Calculated properties

tetragonal CsH (cesium hydride) in I4_1/amd, no spin | r2SCAN+rVV10 | D_calc: 3.74 g/cm³ | cohesive energy per atom: 1.75 eV atom⁻¹ [experiment: CsH (Fm-3m): cohesive energy = 1.78 eV per atom; CsH (cubic, Fm-3m): density = 3.41 g/cm³]
tetragonal HgThTe (mercury thorium telluride) in P4/nmm | r2SCAN+rVV10 | D_calc: 10.90 g/cm³ | signed distance to the hull of all other phases (positive above): 63 meV per atom | cohesive energy per atom: 4.08 eV atom⁻¹ | DOS at the Fermi level: 0.94 per eV per atom
PbB2O3F2 in Pc | r2SCAN+rVV10 | D_calc: 6.49 g/cm³ | cohesive energy per atom: 5.84 eV atom⁻¹
orthorhombic NaCdAs (sodium cadmium arsenide) in Pnma | r²SCAN | D_calc: 5.14 g/cm³ | signed distance to the hull of all other phases (positive above): -99 meV per atom | cohesive energy per atom: 2.18 eV atom⁻¹
Cs4Al3F13 in P4/mmm | r²SCAN | D_calc: 4.48 g/cm³ | signed distance to the hull of all other phases (positive above): 39 meV per atom | cohesive energy per atom: 4.80 eV atom⁻¹
monoclinic Y3Bi5Se12 (yttrium bismuth selenide) in Cm | r2SCAN+rVV10 | D_calc: 6.47 g/cm³ | signed distance to the hull of all other phases (positive above): 24 meV per atom | cohesive energy per atom: 3.98 eV atom⁻¹
TiCoAs2 in P-3m1 | r²SCAN | D_calc: 6.82 g/cm³ | cohesive energy per atom: 4.41 eV atom⁻¹ | DOS at the Fermi level: 0.48 per eV per atom
orthorhombic LiCu3O4 (lithium copper oxide) in Cmmm | r²SCAN | D_calc: 5.57 g/cm³ | signed distance to the hull of all other phases (positive above): 82 meV per atom | cohesive energy per atom: 4.02 eV atom⁻¹
sulvanite-type Cu3VTe4 in P-43m | r²SCAN | D_calc: 6.06 g/cm³ | signed distance to the hull of all other phases (positive above): -57 meV per atom | cohesive energy per atom: 3.48 eV atom⁻¹
monoclinic RbMnCl4 (rubidium manganese chloride) in Cm | r2SCAN+U | D_calc: 2.62 g/cm³
BaMn2O4 in Ama2 | r2SCAN+U+rVV10 | D_calc: 5.70 g/cm³ | signed distance to the hull of all other phases (positive above): 80 meV per atom
monoclinic TlAgV2O6 (thallium silver vanadium oxide) in C2/c | r²SCAN | D_calc: 5.45 g/cm³ | signed distance to the hull of all other phases (positive above): -12 meV per atom | cohesive energy per atom: 5.13 eV atom⁻¹
orthorhombic TiSI in Pmmn | r2SCAN+rVV10 | D_calc: 4.58 g/cm³ | cohesive energy per atom: 4.47 eV atom⁻¹ | DOS at the Fermi level: 0.38 per eV per atom
trigonal HgPd2Te3 (mercury palladium telluride) in P-3m1 | r2SCAN+rVV10 | D_calc: 9.00 g/cm³ | signed distance to the hull of all other phases (positive above): -31 meV per atom | cohesive energy per atom: 3.20 eV atom⁻¹ | DOS at the Fermi level: 0.22 per eV per atom
monoclinic CuMnF4 (copper manganese fluoride) in P2_1/c | PBE+U | D_calc: 4.05 g/cm³
cubic FrRbHfF6 (francium rubidium hafnium fluoride) in F-43m | r²SCAN | D_calc: 5.18 g/cm³
KTaSiS5 in P-1 | r2SCAN+rVV10 | D_calc: 3.62 g/cm³ | cohesive energy per atom: 4.81 eV atom⁻¹
orthorhombic PHF2 in P2_12_12_1 | r2SCAN+D4 | D_calc: 2.28 g/cm³
Sr2La2O5 in Cmcm | r²SCAN | D_calc: 5.70 g/cm³ | signed distance to the hull of all other phases (positive above): 51 meV per atom | cohesive energy per atom: 6.17 eV atom⁻¹
HfBrCl in C2/m | r2SCAN+rVV10 | D_calc: 6.97 g/cm³ | signed distance to the hull of all other phases (positive above): 85 meV per atom | cohesive energy per atom: 4.71 eV atom⁻¹
monoclinic Mo2S3 (molybdenum sulfide) in P2_1/m | r2SCAN+D4 | D_calc: 5.81 g/cm³ | signed distance to the hull of all other phases (positive above): 48 meV per atom | DOS at the Fermi level: 0.33 per eV per atom [experiment: density = 5.806 g/cm³ (monoclinic, calculated from unit cell, X-ray)]
tetragonal Rh2VSi (rhodium vanadium silicide) in I4/mmm | GGA-PBE | D_calc: 8.85 g/cm³ | cohesive energy per atom: 5.96 eV atom⁻¹ | DOS at the Fermi level: 0.72 per eV per atom
orthorhombic Ti3Co4Si4 (titanium cobalt silicide) in Immm | GGA-PBE | D_calc: 5.77 g/cm³ | cohesive energy per atom: 5.66 eV atom⁻¹ | DOS at the Fermi level: 0.80 per eV per atom
hexagonal BaV2F6 (barium vanadium fluoride) in P6_3/mcm | r²SCAN | D_calc: 4.05 g/cm³ | signed distance to the hull of all other phases (positive above): 28 meV per atom | cohesive energy per atom: 5.26 eV atom⁻¹
monoclinic Na2AgAuS2 (sodium silver gold sulfide) in C2/c | GGA-PBEsol | D_calc: 5.12 g/cm³
LuBe2CN in P3m1 | r²SCAN | D_calc: 7.67 g/cm³ | signed distance to the hull of all other phases (positive above): 155 meV per atom | cohesive energy per atom: 5.71 eV atom⁻¹
alpha-BiB3O6 in C2 | r²SCAN | D_calc: 4.46 g/cm³ | signed distance to the hull of all other phases (positive above): 66 meV per atom | cohesive energy per atom: 6.03 eV atom⁻¹ [experiment: density = 4.9 g/cm³]
tetragonal Cs3AuCl2 (cesium gold chloride) in P4/mmm | r²SCAN | D_calc: 5.03 g/cm³ | signed distance to the hull of all other phases (positive above): 7 meV per atom | cohesive energy per atom: 2.96 eV atom⁻¹
triclinic H2BAsO5 in P1 | r2SCAN+rVV10 | D_calc: 2.96 g/cm³ | cohesive energy per atom: 4.69 eV atom⁻¹
orthorhombic CsSrI3 (cesium strontium iodide) in Cmcm | r2SCAN+rVV10 | D_calc: 4.29 g/cm³ | signed distance to the hull of all other phases (positive above): 0 meV per atom | cohesive energy per atom: 3.33 eV atom⁻¹ [experiment: CsSrI3 (Cmcm): density = 4.25 g/cm³ (single crystal, Eu-doped)]
monoclinic NiV2S4 (nickel vanadium sulfide) in C2/m, no spin | r²SCAN | D_calc: 4.65 g/cm³ | cohesive energy per atom: 4.63 eV atom⁻¹ | DOS at the Fermi level: 0.648 per eV per atom
tetragonal Tl6SCl4 in P4/mnc | r2SCAN+rVV10 | D_calc: 7.35 g/cm³ | signed distance to the hull of all other phases (positive above): -4 meV per atom | cohesive energy per atom: 3.04 eV atom⁻¹